DFT results

Within DFT-r2SCAN, Sr2OS [R-3m] is found to have a formation energy of -2.63 eV/atom.

ZnAgTi2 [I4/mmm] was studied in WC, where its density of states within about 0.2 eV of the Fermi energy equals 1.166 states/eV per atom and its average Fermi velocity equals 3.658 10⁵ m/s.

Within DFT-r2SCAN, In2NP [Pmn21] is found to have an atomic volume of 20.1 Å3/atom.

Ba2SnS3 [P-3m1] was studied in DFT-PBEsol, where its hole effective mass (harmonic mean over directions) equals 1.562 m₀, its isotropic shear modulus μ (Hill approximation) equals 25.36 GPa, its Hill Young's modulus EH equals 65.25 GPa, its single-crystal elastic constant C11 equals 81.83 GPa and its single-crystal elastic constant C12 equals 29.07 GPa.

Within DFT (LDA), SrNaP [P-62m] (on the lattice of NaBaP) is found to have a hole effective mass (harmonic mean over directions) of 0.275 m₀.

Within DFT-HSE06, Ga3InSb3As [Pmm2] (+0.75% uniaxial strain along [100]) is found to have a calculated energy gap of 0.25 eV.

Within DFT (LDA), Sr2NiCuSb2 [P-6m2] (+1.2% biaxial strain in the (0001) plane) is found to have an atomic volume of 24.3 Å3/atom.

Within DFT-PBEsol, Cs2TeCl4I2 [I4/mmm] is found to have a calculated energy gap of 1.67 eV.

Sr2Zn [I4/mcm] was studied in HISS, where its calculated energy gap equals 0.00 eV.

PdRbO6Br [P312] (on the lattice of CsPdO6Br) was studied in GW (G0W0@HSE06), where its calculated energy gap equals 4.11 eV.

Within PET-MAD-S 1.6 (machine-learned potential), Mg2Cd2STe3 [P3m1] is found to have a frequency of the lowest Γ-point optical mode (negative values denote imaginary frequencies) of 24.26 cm⁻¹.

Within v2-sregTM, B3NP2 [Imm2] is found to have a CBM effective mass of 0.37 m₀.